Calculated properties

## KHCl<sub>2</sub> in R-3m
HSE06 results
volume: 31.5 Å³ per atom

## TlAgMnSnBr<sub>6</sub> in R3
HSE06 results
onset of strong absorption (10 per μm): 4.153 eV
reflectance at 589 nm: 13.59 %
refractive index at 589 nm: 2.168
extinction coefficient at 589 nm: 0.000
refractive index at 193 nm: 2.245
extinction coefficient at 193 nm: 1.150